Computed values

At the r2SCAN level, Rb2Zr3OF12 in R-3m shows a DOS effective mass m_d* of the conduction band of 27 m0, an effective conduction band density of states (300 K) of 3.6e+21 cm⁻³, a CB1–CB2 separation of 0.00 eV, an effective mass (holes) of 34 m0, a hole density-of-states effective mass of 18 m0 and an effective density of states in the valence band at 300 K of 1.9e+21 cm⁻³.

According to r2SCAN, CaSiN₂ in No. 14 has a DOS effective mass m_d* of the conduction band of 2.2 m0, an effective conduction band density of states (300 K) of 8.5e+19 cm⁻³, a CB1–CB2 separation of 0.11 eV, an effective mass (holes) of 1.5 m0, a hole density-of-states effective mass of 3.3 m0 and an effective density of states in the valence band at 300 K of 1.5e+20 cm⁻³.

According to r2SCAN, NaLi₂InCl₆ (sodium lithium indium chloride) in No. 146 has a DOS effective mass m_d* of the conduction band of 0.90 m0, an effective conduction band density of states (300 K) of 2.1e+19 cm⁻³, a CB1–CB2 separation of 3.15 eV, an effective mass (holes) of 7.3 m0, a hole density-of-states effective mass of 15 m0 and an effective density of states in the valence band at 300 K of 1.5e+21 cm⁻³.

At the r2SCAN+rVV10 level, CsAgSrBr₄ (cesium silver strontium bromide) in No. 11 shows a DOS effective mass m_d* of the conduction band of 0.37 m0, an effective conduction band density of states (300 K) of 5.8e+18 cm⁻³, a CB1–CB2 separation of 1.25 eV, an effective mass (holes) of 1.6 m0, a hole density-of-states effective mass of 3.5 m0 and an effective density of states in the valence band at 300 K of 1.6e+20 cm⁻³.

At the r2SCAN level, LaEu2TaO6 in C2/m shows a DOS effective mass m_d* of the conduction band of 0.47 m0, an effective conduction band density of states (300 K) of 8.1e+18 cm⁻³, a CB1–CB2 separation within the CBM spin channel of 0.41 eV, an energy offset to the CBM of the other spin channel of 0.24 eV, a hole density-of-states effective mass of 29 m0 and an effective density of states in the valence band at 300 K of 3.9e+21 cm⁻³.

According to r2SCAN+U, La₂FeSbO₇ in No. 74 has a DOS effective mass m_d* of the conduction band of 1.7 m0, an effective conduction band density of states (300 K) of 5.4e+19 cm⁻³, a CB1–CB2 separation within the CBM spin channel of 0.27 eV, an effective mass (holes) of 3.2 m0, a hole density-of-states effective mass of 6.5 m0 and an effective density of states in the valence band at 300 K of 4.1e+20 cm⁻³.

At the r2SCAN level, Cs₄SrPu₃O₁₂ (cesium strontium plutonium oxide) in No. 229 shows a DOS effective mass m_d* of the conduction band of 9.6 m0, an effective conduction band density of states (300 K) of 7.4e+20 cm⁻³, a CB1–CB2 separation within the CBM spin channel of 0.00 eV, an energy offset to the CBM of the other spin channel of 1.20 eV, an effective mass (holes) of 1.4 m0 and a hole density-of-states effective mass of 1.3 m0.

According to r2SCAN, IrSbSe in No. 14 has a DOS effective mass m_d* of the conduction band of 1.3 m0, an effective conduction band density of states (300 K) of 3.7e+19 cm⁻³, a CB1–CB2 separation of 0.00 eV, an effective mass (holes) of 0.37 m0, a hole density-of-states effective mass of 0.62 m0 and an effective density of states in the valence band at 300 K of 1.2e+19 cm⁻³.

At the r2SCAN level, AgCr₂PaO₈ (silver chromium protactinium oxide) in No. 119 shows a DOS effective mass m_d* of the conduction band of 1.6 m0, an effective conduction band density of states (300 K) of 4.9e+19 cm⁻³, a CB1–CB2 separation within the CBM spin channel of 0.34 eV, an energy offset to the CBM of the other spin channel of 0.05 eV, an effective mass (holes) of 2.7 m0 and a hole density-of-states effective mass of 1.6 m0.

According to r2SCAN, Gd3Si2O8Br in Ima2 has a DOS effective mass m_d* of the conduction band of 24 m0, an effective conduction band density of states (300 K) of 3e+21 cm⁻³, a CB1–CB2 separation within the CBM spin channel of 0.00 eV, an effective mass (holes) of 2.1 m0, a hole density-of-states effective mass of 4.4 m0 and an effective density of states in the valence band at 300 K of 2.3e+20 cm⁻³.

According to r2SCAN, K3Tl3PtO8 in R-3m has a DOS effective mass m_d* of the conduction band of 0.56 m0, an effective conduction band density of states (300 K) of 1.1e+19 cm⁻³, a CB1–CB2 separation of 1.67 eV, an effective mass (holes) of 2.1 m0, a hole density-of-states effective mass of 3.6 m0 and an effective density of states in the valence band at 300 K of 1.7e+20 cm⁻³.

According to r2SCAN+rVV10, ZnAl₂Te₂Se₂ in No. 5 has a DOS effective mass m_d* of the conduction band of 0.37 m0, an effective conduction band density of states (300 K) of 5.6e+18 cm⁻³, a CB1–CB2 separation of 0.62 eV, an effective mass (holes) of 0.62 m0, a hole density-of-states effective mass of 3.5 m0 and an effective density of states in the valence band at 300 K of 1.7e+20 cm⁻³.